First-principles data

## ScIr2Ga3 [Cmcm, orthorhombic]
DFT-r2SCAN results
400–700 nm absorption cross section per volume of a sphere in water in the small-particle limit: 17 μm²/μm³
700–1350 nm absorption cross section per volume of a sphere in water in the small-particle limit: 5.4 μm²/μm³

## Sc8O3N5 [R-3m, rhombohedral]
DFT-r2SCAN results
400–700 nm absorption cross section per volume of a sphere in water in the small-particle limit: 29 μm²/μm³
700–1350 nm absorption cross section per volume of a sphere in water in the small-particle limit: 19 μm²/μm³

## LaAlGe2 [Cmcm]
DFT-r2SCAN results
400–700 nm absorption cross section per volume of a sphere in water in the small-particle limit: 13 μm²/μm³
700–1350 nm absorption cross section per volume of a sphere in water in the small-particle limit: 4.4 μm²/μm³

## Ti2N2S [P63/mmc]
DFT-r2SCAN results
400–700 nm absorption cross section per volume of a sphere in water in the small-particle limit: 6.4 μm²/μm³
700–1350 nm absorption cross section per volume of a sphere in water in the small-particle limit: 0.75 μm²/μm³

## Pd8AuSn6 [R-3, rhombohedral]
DFT-r2SCAN results
400–700 nm absorption cross section per volume of a sphere in water in the small-particle limit: 23 μm²/μm³
700–1350 nm absorption cross section per volume of a sphere in water in the small-particle limit: 3.8 μm²/μm³

## WMo3B4 [Imm2, orthorhombic]
DFT-r2SCAN results
400–700 nm absorption cross section per volume of a sphere in water in the small-particle limit: 14 μm²/μm³
700–1350 nm absorption cross section per volume of a sphere in water in the small-particle limit: 3.6 μm²/μm³

## TaV2Ru [F-43m, cubic]
DFT-r2SCAN results
400–700 nm absorption cross section per volume of a sphere in water in the small-particle limit: 10 μm²/μm³
700–1350 nm absorption cross section per volume of a sphere in water in the small-particle limit: 3.3 μm²/μm³

## SrAu5Ga [I-4m2, tetragonal]
DFT-r2SCAN results
400–700 nm absorption cross section per volume of a sphere in water in the small-particle limit: 23 μm²/μm³
700–1350 nm absorption cross section per volume of a sphere in water in the small-particle limit: 4.4 μm²/μm³

## LaNiPdGa2 [P4/nmm]
DFT-r2SCAN results
400–700 nm absorption cross section per volume of a sphere in water in the small-particle limit: 22 μm²/μm³
700–1350 nm absorption cross section per volume of a sphere in water in the small-particle limit: 5.9 μm²/μm³

## Ca8PdGa2 [C2/m, monoclinic]
DFT-r2SCAN results
400–700 nm absorption cross section per volume of a sphere in water in the small-particle limit: 31 μm²/μm³
700–1350 nm absorption cross section per volume of a sphere in water in the small-particle limit: 6.9 μm²/μm³

## BaCaRh4 [F-43m, cubic]
DFT-r2SCAN results
400–700 nm absorption cross section per volume of a sphere in water in the small-particle limit: 21 μm²/μm³
700–1350 nm absorption cross section per volume of a sphere in water in the small-particle limit: 4.0 μm²/μm³

## CaNiSn2 [Cmcm, orthorhombic]
DFT-r2SCAN results
400–700 nm absorption cross section per volume of a sphere in water in the small-particle limit: 15 μm²/μm³
700–1350 nm absorption cross section per volume of a sphere in water in the small-particle limit: 6.9 μm²/μm³

## MnFe6Co [R-3m, rhombohedral]
DFT-r2SCAN results
400–700 nm absorption cross section per volume of a sphere in water in the small-particle limit: 15 μm²/μm³
700–1350 nm absorption cross section per volume of a sphere in water in the small-particle limit: 5.7 μm²/μm³

## Ba2Pt4Ga3Si [P-4m2]
DFT-r2SCAN results
400–700 nm absorption cross section per volume of a sphere in water in the small-particle limit: 26 μm²/μm³
700–1350 nm absorption cross section per volume of a sphere in water in the small-particle limit: 5.1 μm²/μm³

## Y4PdAg [F-43m, cubic]
DFT-r2SCAN results
400–700 nm absorption cross section per volume of a sphere in water in the small-particle limit: 19 μm²/μm³
700–1350 nm absorption cross section per volume of a sphere in water in the small-particle limit: 5.6 μm²/μm³

## BaIrPd2Ga4 [R-3m, rhombohedral]
DFT-r2SCAN results
400–700 nm absorption cross section per volume of a sphere in water in the small-particle limit: 22 μm²/μm³
700–1350 nm absorption cross section per volume of a sphere in water in the small-particle limit: 5.8 μm²/μm³

## CaSc2Ru [P4/mmm]
DFT-r2SCAN results
400–700 nm absorption cross section per volume of a sphere in water in the small-particle limit: 21 μm²/μm³
700–1350 nm absorption cross section per volume of a sphere in water in the small-particle limit: 7.3 μm²/μm³

## MgCu6In [Amm2, orthorhombic]
DFT-r2SCAN results
400–700 nm absorption cross section per volume of a sphere in water in the small-particle limit: 25 μm²/μm³
700–1350 nm absorption cross section per volume of a sphere in water in the small-particle limit: 1.4 μm²/μm³

## ZrNiCd [Cmcm, orthorhombic]
DFT-r2SCAN results
400–700 nm absorption cross section per volume of a sphere in water in the small-particle limit: 14 μm²/μm³
700–1350 nm absorption cross section per volume of a sphere in water in the small-particle limit: 4.7 μm²/μm³

## VMo2 [I4/mmm, tetragonal]
DFT-r2SCAN results
400–700 nm absorption cross section per volume of a sphere in water in the small-particle limit: 9.9 μm²/μm³
700–1350 nm absorption cross section per volume of a sphere in water in the small-particle limit: 3.8 μm²/μm³

## Pd5Ga2Al [Pbam, orthorhombic]
DFT-r2SCAN results
400–700 nm absorption cross section per volume of a sphere in water in the small-particle limit: 21 μm²/μm³
700–1350 nm absorption cross section per volume of a sphere in water in the small-particle limit: 4.2 μm²/μm³

## BaNiSb [P213, cubic]
r2SCAN+rVV10 results
400–700 nm absorption cross section per volume of a sphere in water in the small-particle limit: 23 μm²/μm³
700–1350 nm absorption cross section per volume of a sphere in water in the small-particle limit: 5.8 μm²/μm³

## K2InSb [Pbcm, orthorhombic]
r2SCAN+rVV10 results
400–700 nm absorption cross section per volume of a sphere in water in the small-particle limit: 12 μm²/μm³
700–1350 nm absorption cross section per volume of a sphere in water in the small-particle limit: 3.0 μm²/μm³

## Y5PtAu2 [Pbam, orthorhombic]
DFT-r2SCAN results
400–700 nm absorption cross section per volume of a sphere in water in the small-particle limit: 24 μm²/μm³
700–1350 nm absorption cross section per volume of a sphere in water in the small-particle limit: 6.8 μm²/μm³

## Co2NiZnC [P4/mmm]
DFT-r2SCAN results
400–700 nm absorption cross section per volume of a sphere in water in the small-particle limit: 20 μm²/μm³
700–1350 nm absorption cross section per volume of a sphere in water in the small-particle limit: 3.7 μm²/μm³

## ScMgCo [Cmcm, orthorhombic]
DFT-r2SCAN results
400–700 nm absorption cross section per volume of a sphere in water in the small-particle limit: 17 μm²/μm³
700–1350 nm absorption cross section per volume of a sphere in water in the small-particle limit: 4.7 μm²/μm³

## PdGeTe [Pca21]
DFT-r2SCAN results
400–700 nm absorption cross section per volume of a sphere in water in the small-particle limit: 9.7 μm²/μm³
700–1350 nm absorption cross section per volume of a sphere in water in the small-particle limit: 2.5 μm²/μm³

## Mg3PtBi [P21/m, monoclinic]
DFT-r2SCAN results
400–700 nm absorption cross section per volume of a sphere in water in the small-particle limit: 12 μm²/μm³
700–1350 nm absorption cross section per volume of a sphere in water in the small-particle limit: 5.0 μm²/μm³

## Nb2Cr3Ir [P63/mmc]
DFT-r2SCAN results
400–700 nm absorption cross section per volume of a sphere in water in the small-particle limit: 9.3 μm²/μm³
700–1350 nm absorption cross section per volume of a sphere in water in the small-particle limit: 3.2 μm²/μm³

## TiGa2Al [I4/mmm, tetragonal]
DFT-r2SCAN results
400–700 nm absorption cross section per volume of a sphere in water in the small-particle limit: 8.0 μm²/μm³
700–1350 nm absorption cross section per volume of a sphere in water in the small-particle limit: 4.6 μm²/μm³

## Sc2Ni6Ga [C2/m]
DFT-r2SCAN results
400–700 nm absorption cross section per volume of a sphere in water in the small-particle limit: 16 μm²/μm³
700–1350 nm absorption cross section per volume of a sphere in water in the small-particle limit: 4.2 μm²/μm³

## V5GeB2 [I4/mcm]
DFT-r2SCAN results
400–700 nm absorption cross section per volume of a sphere in water in the small-particle limit: 12 μm²/μm³
700–1350 nm absorption cross section per volume of a sphere in water in the small-particle limit: 4.3 μm²/μm³